HSE gives a defect pair of a nitrogen-site vacancy and hydrogen in an interstitial position in h-BN (at the measured lattice, charge +1, spin 1/2, about Cs symmetry, nucleus: N with 3 B at 1.42 to 1.45 Å, 3.04 Å from the atom with the most spin, mean of 2 alike) (remark: this charge is never the stable one) an isotropic ¹⁴N hfcc of 2.56 MHz, an axial part b of the ¹⁴N hyperfine interaction (A∥ = a_iso + 2b) of 0.97 MHz, an e²Qq/h (¹⁴N) of -0.39 MHz, a η_Q of 0.82, a spin-up minus spin-down electron count in the atom's Voronoi cell of 0.015 electrons and a PAW-sphere s spin population of the atom of 0.001 electrons. HSE gives nitrogen in an interstitial position in alpha-Al2O3 in R-3c (charge +2, spin 1/2, about C1 symmetry, nucleus: N with 2 O at 1.33 to 1.37 Å and 1 Al at 1.92 Å, part of the defect and with the most spin) (remark: a lower, rearranged state exists) an isotropic ¹⁴N hfcc of 52.8 MHz, an axial part b of the ¹⁴N hyperfine interaction (A∥ = a_iso + 2b) of 44.0 MHz, an e²Qq/h (¹⁴N) of 5.28 MHz, a η_Q of 0.31, a spin-up minus spin-down electron count in the atom's Voronoi cell of 0.681 electrons and a PAW-sphere s spin population of the atom of 0.027 electrons. DD-PBE0 on HSE06 geometries gives nitrogen-site oxygen in wurtzite AlN in P6_3mc (charge 0, spin 1/2, about Cs symmetry, nucleus: N with 4 Al at 1.87 to 1.89 Å, 1.89 Å from the atom with the most spin, mean of 4 alike) (remark: this charge is never the stable one) an isotropic ¹⁴N hfcc of 32.0 MHz, an axial part b of the ¹⁴N hyperfine interaction (A∥ = a_iso + 2b) of 1.80 MHz, an e²Qq/h (¹⁴N) of -0.19 MHz and a spin-up minus spin-down electron count in the atom's Voronoi cell of 0.053 electrons. PBEsol on HSE06 geometries gives a defect pair of a gallium-site vacancy and hydrogen in an interstitial position in wurtzite GaN (charge +1, spin 3/2, about Cs symmetry, nucleus: N with 3 Ga at 1.94 to 1.95 Å, with the most spin, mean of 3 alike) (remark: a state with opposed spins is lower; the ground state is unsure) an isotropic ¹⁴N hfcc of 7.15 MHz, an axial part b of the ¹⁴N hyperfine interaction (A∥ = a_iso + 2b) of 9.38 MHz, an e²Qq/h (¹⁴N) of 2.51 MHz and a spin-up minus spin-down electron count in the atom's Voronoi cell of 0.645 electrons. PBEsol on HSE06 geometries gives a defect pair of oxygen-site nitrogen and hydrogen in an interstitial position in rutile GeO2 (charge +1, spin 1/2, about Cs symmetry, nucleus: N with 3 Ge at 1.90 to 1.95 Å, part of the defect and with the most spin) an isotropic ¹⁴N hfcc of 24.0 MHz, an axial part b of the ¹⁴N hyperfine interaction (A∥ = a_iso + 2b) of 36.7 MHz, an e²Qq/h (¹⁴N) of 2.59 MHz and a spin-up minus spin-down electron count in the atom's Voronoi cell of 0.774 electrons. HSE gives a defect pair of silicon-site titanium and a nitrogen-site vacancy in β-Si3N4 (charge 0, spin 1/2, on the N site with 3 Si at a mean 1.73 Å, about Cs symmetry, nucleus: N with 2 Si at 1.71 Å and 1 Ti at 2.00 Å, 2.0 Å from the atom with the most spin) an isotropic ¹⁴N hfcc of -0.91 MHz, an axial part b of the ¹⁴N hyperfine interaction (A∥ = a_iso + 2b) of 2.65 MHz, an e²Qq/h (¹⁴N) of -1.74 MHz, a η_Q of 0.60, a spin-up minus spin-down electron count in the atom's Voronoi cell of 0.053 electrons and an integrated p spin density inside the atomic PAW sphere of 0.027 electrons. r²SCAN on HSE06 geometries predicts that nitrogen in an interstitial position in monoclinic InGaZnO4 in P2/m (Ga and Zn ordered in rows, charge +1, spin 1, about Cs symmetry, nucleus: N with 1 O at 1.24 Å and 2 In at 2.26 Å, part of the defect and with the most spin) (remark: this charge is never the stable one; in a test radical the isotropic part was over 25% off the all-electron value) has an isotropic ¹⁴N hfcc of 36.6 MHz and an axial part b of the ¹⁴N hyperfine interaction (A∥ = a_iso + 2b) of -17.2 MHz. r²SCAN on HSE06 geometries predicts that a defect pair of hafnium-site silicon and nitrogen in an interstitial position in monoclinic HfO2 (charge 0, spin 1/2, about C1 symmetry, nucleus: N with 1 O at 1.33 Å, 1 Si at 1.87 Å and 2 Hf at 2.32 to 2.77 Å, part of the defect and with the most spin) (remark: this charge is never the stable one; in a test radical the isotropic part was over 25% off the all-electron value) has an isotropic ¹⁴N hfcc of 49.9 MHz and an axial part b of the ¹⁴N hyperfine interaction (A∥ = a_iso + 2b) of 37.8 MHz. HSE predicts that a defect pair of carbon-site nitrogen and nitrogen in an interstitial position in 4H-SiC in P6_3mc (4H polytype, charge +1, spin 1/2, on the quasi-cubic site of C, about Cs symmetry, nucleus: N with 1 C at 1.38 Å and 2 Si at 1.67 to 1.72 Å, part of the defect, 1.38 Å from the atom with the most spin) has an isotropic ¹⁴N hfcc of -2.41 MHz, an axial part b of the ¹⁴N hyperfine interaction (A∥ = a_iso + 2b) of 4.35 MHz, an e²Qq/h (¹⁴N) of -3.39 MHz, a η_Q of 0.31, a spin-up minus spin-down electron count in the atom's Voronoi cell of 0.069 electrons and an integrated p spin density inside the atomic PAW sphere of 0.038 electrons. PBEsol on HSE06 geometries predicts that a substitutional nitrogen impurity in alpha-Ge (at the measured lattice, charge 0, spin 1/2, about C3v symmetry, nucleus: N with 4 Ge at 2.10 to 2.13 Å, part of the defect, 2.12 Å from the atom with the most spin) (remark: probably depends on the cell's size; sensitive to the k-mesh) has an isotropic ¹⁴N hfcc of 129 MHz, an axial part b of the ¹⁴N hyperfine interaction (A∥ = a_iso + 2b) of 0.40 MHz, an e²Qq/h (¹⁴N) of 0.24 MHz and a spin-up minus spin-down electron count in the atom's Voronoi cell of 0.067 electrons. HSE predicts that a defect pair of an oxygen-on-nitrogen antisite and a silicon-site vacancy in orthorhombic Si2N2O in Cmc2_1 (charge 0, spin 1/2, about C1 symmetry, nucleus: N with 1 N at 1.39 Å and 2 Si at 1.79 to 1.89 Å, 1.39 Å from the atom with the most spin) has an isotropic ¹⁴N hfcc of 14.4 MHz, an axial part b of the ¹⁴N hyperfine interaction (A∥ = a_iso + 2b) of 17.9 MHz, an e²Qq/h (¹⁴N) of 4.36 MHz, a η_Q of 0.77, a spin-up minus spin-down electron count in the atom's Voronoi cell of 0.335 electrons and a PAW-sphere s spin population of the atom of 0.009 electrons. PBEsol on HSE06 geometries predicts that a defect pair of oxygen-site nitrogen and oxygen-site nitrogen in bixbyite In2O3 in Ia-3 (charge +3, spin 1/2, about C1 symmetry, nucleus: N with 1 N at 1.18 Å and 2 In at 2.34 to 2.45 Å, part of the defect, 1.18 Å from the atom with the most spin) has an isotropic ¹⁴N hfcc of 2.63 MHz, an axial part b of the ¹⁴N hyperfine interaction (A∥ = a_iso + 2b) of 20.2 MHz, an e²Qq/h (¹⁴N) of 4.53 MHz and a spin-up minus spin-down electron count in the atom's Voronoi cell of 0.379 electrons.